Calculated properties

compound & space group & method & optical absorption per unit volume of a small spherical particle in water between 400 and 700 nm [μm²/μm³] & optical absorption per unit volume of a small spherical particle in water between 700 and 1350 nm [μm²/μm³] \\
\hline
Ca-Ag-Ga compound CaAg$_{6}$Ga$_{2}$ & P4/mmm & r²SCAN & 24 & 2.7 \\
ZrIrAl5 & P4/mmm & r²SCAN & 16 & 7.0 \\
antiperovskite Mn3NiN & Pm-3m & r²SCAN & 15 & 5.4 \\
Sc-Zn-Al compound Sc$_{2}$Zn$_{4}$Al$_{3}$ & Cmce & r²SCAN & 14 & 4.7 \\
calcium cobalt rhodium boride Ca$_{2}$CoRh$_{4}$B$_{4}$ & Fmmm & r²SCAN & 17 & 4.3 \\
Sr-Pd-In compound SrPd$_{2}$In$_{5}$ & Immm & r²SCAN & 19 & 3.5 \\
Sr2NiAu & Amm2 & r²SCAN & 24 & 8.0 \\
Eu-Pb-Bi compound EuPb$_{2}$Bi & P4/mmm & r²SCAN+rVV10 & 15 & 2.8 \\
ytterbium manganese germanide YbMnGe & P-62m & r²SCAN & 14 & 4.6 \\
Pt$_{6}$Ba$_{2}$SiSb & C2/m & r²SCAN & 18 & 5.8 \\
monoclinic P1 Si1 Te2 Y4 & #10 & r²SCAN+rVV10 & 13 & 6.3 \\
Cr-Fe-Ni compound CrFe$_{2}$Ni & I-4m2 & r²SCAN & 9.2 & 3.6 \\
CrRuGa & I4mm & r²SCAN & 9.7 & 3.7 \\
lanthanum aluminum germanide La$_{2}$Al$_{3}$Ge$_{4}$ & Cmce & r²SCAN & 9.6 & 3.1 \\
Ag3Te2 & P4mm & r²SCAN+rVV10 & 11 & 17 \\
Sc-Pt-Al compound Sc$_{5}$PtAl$_{4}$ & P4/mmm & r²SCAN & 16 & 3.9 \\
ScYGeSe & R3m & r²SCAN & 15 & 5.6 \\
Sc-Pt compound Sc$_{3}$Pt$_{4}$ & R-3 & r²SCAN & 17 & 5.1 \\
Ca5RhPd2 & Pbam & r²SCAN & 28 & 7.7 \\
Ba-Mg-In compound BaMg$_{6}$In$_{4}$ & P-6m2 & r²SCAN & 10 & 3.7 \\
Tc-Ru-Ir compound Tc$_{2}$Ru$_{5}$Ir & Amm2 & r²SCAN & 5.1 & 3.2 \\
Y6Mg23Si & Fm-3m & r²SCAN & 15 & 4.3 \\
Sr-Pt-Sn compound Sr$_{5}$Pt$_{2}$Sn & I4/mcm & r²SCAN & 24 & 8.2 \\
CeCoIn5 & P4/mmm & r²SCAN & 13 & 4.0 \\
Mg2Ir3Sn & Cmmm & r²SCAN & 17 & 7.1 \\
Nb4VMo & P-3m1 & r²SCAN & 12 & 4.1 \\
Y-Mg-Ag compound YMg$_{6}$Ag$_{4}$ & P-6m2 & r²SCAN & 19 & 3.5 \\
La2Zn3Ga5 & P-4m2 & r²SCAN & 12 & 4.0 \\
Tl$_{3}$AsPo$_{3}$ & R3m & r²SCAN+rVV10 & 10 & 2.5 \\
dysprosium copper germanide Dy$_{3}$Cu$_{4}$Ge$_{4}$ & Immm & r²SCAN & 12 & 5.1 \\
calcium lanthanum arsenide CaLa$_{4}$As$_{5}$ & Immm & r²SCAN+rVV10 & 12 & 8.8 \\
Ca-Zn-In compound CaZnIn$_{4}$ & Cmcm & r²SCAN & 9.2 & 2.8 \\